{"compound": "Ga7SiCN7", "space_group": "R3m", "method": "r2SCAN", "formation energy from the elements [eV atom⁻¹]": -0.55}
{"compound": "Ta2HfC2", "space_group": "R-3m, no. 166", "system": "dilute-limit Cu incorporation", "method": "PBEsol", "Cu solution enthalpy [eV]": 3.05, "enthalpy of solution of Cu at saturation [eV]": 3.05, "change in crystal volume on incorporating a single copper impurity [Å^3]": -2.7, "excess of the dissolution enthalpy at saturation over its element-referenced value [eV]": 0.00}
{"compound": "Ca15RuO32", "space_group": "I4/mmm, no. 139", "method": "HSE06", "calculated VBM–CBM gap [eV]": 2.90}
{"compound": "CaSrKNF2", "space_group": "P2_1/m, no. 11", "method": "HSE06", "calculated VBM–CBM gap [eV]": 2.51}
{"compound": "BiPdTa6", "space_group": "Cmcm, no. 63", "method": "PBEsol", "calculated density [g/cc]": 15.13, "ΔE vs. competing phases [meV atom⁻¹]": 88, "DOS(EF) [per eV per atom]": 0.81}
{"compound": "Ag14Sb12O37", "space_group": "Imm2, no. 44", "method": "r2SCAN", "V/N [Å³ per atom]": 13.2}
{"compound": "Pd4Ni12B", "space_group": "Cmcm, no. 63", "method": "r2SCAN", "formation energy from the elements [eV atom⁻¹]": 0.00}
{"compound": "Hf5Re3Hg3", "space_group": "I4mm", "method": "r2SCAN", "calculated density [g/cc]": 16.11, "cohesive energy [eV atom⁻¹]": 5.36, "DOS(EF) [per eV per atom]": 0.414}